reaction SF$_3$Br⁺(g) → SF$_3$⁺(g) + Br(g) / ωB97M-V//ωB97X-D3(BJ) (remark: not checked against measurements) / ΔE$_{diss}$(0 K): 0.39 eV
gas-phase dissociation SnMe3(OMe)⁺ → SnMe2(OMe) + CH3⁺ / ωB97M-V//ωB97X-D3(BJ) (remark: not checked against measurements) / ΔE$_{diss}$(0 K): 4.12 eV
gas-phase dissociation Ga(O2CH)3⁺ (rearranged) → Ga(O2CH)2 + O2CH⁺ (rearranged) / ωB97M-V//ωB97X-D3(BJ) (remark: not checked against measurements) / ΔE$_{diss}$(0 K): 1.81 eV
reaction SnCl$_3$Br⁺(g) → SnCl$_2$Br⁺(g) + Cl(g) / ωB97M-V//ωB97X-D3(BJ) (remark: not checked against measurements) / ΔE$_{diss}$(0 K): 1.25 eV
gas-phase dissociation SiH2(SMe2)⁺ → SiH2 + Me2S⁺ / ωB97M-V//ωB97X-D3(BJ) (remark: not checked against measurements) / ΔE$_{diss}$(0 K): 2.62 eV
gas-phase dissociation B(SiH3)3⁺ (rearranged) → B(SiH3)2⁺ + SiH3 / ωB97M-V//ωB97X-D3(BJ) (remark: not checked against measurements) / ΔE$_{diss}$(0 K): 2.07 eV
the gas-phase dissociation GeMe2Cl2⁺ → GeMe2Cl + Cl⁺ / ωB97M-V//ωB97X-D3(BJ) (remark: not checked against measurements) / ΔE$_{diss}$(0 K): 7.17 eV
TeOBr$_2$ + O⁺ dissociation channel of isolated TeO$_2$Br$_2$⁺ / ωB97M-V//ωB97X-D3(BJ) (remark: not checked against measurements) / ΔE$_{diss}$(0 K): 5.09 eV
TiF$_2$(NH$_2$)⁻(g) → TiF$_2$⁻(g) + NH$_2$(g) / ωB97M-V//ωB97X-D3(BJ) (remark: not checked against measurements; a ground state's spin is unsure; spin-contaminated) / ΔE$_{diss}$(0 K): 3.53 eV
gas-phase dissociation BCl2(OPh)⁺ → BCl2⁺ + OPh / ωB97M-V//ωB97X-D3(BJ) (remark: not checked against measurements) / ΔE$_{diss}$(0 K): 3.44 eV
reaction AsFBr⁺(g) → AsF⁺(g) + Br(g) / ωB97M-V//ωB97X-D3(BJ) (remark: not checked against measurements) / ΔE$_{diss}$(0 K): 3.25 eV
GeCl$_3$(NH$_2$)⁻(g) → GeCl$_3$⁻(g) + NH$_2$(g) / ωB97M-V//ωB97X-D3(BJ) (remark: not checked against measurements) / ΔE$_{diss}$(0 K): 1.13 eV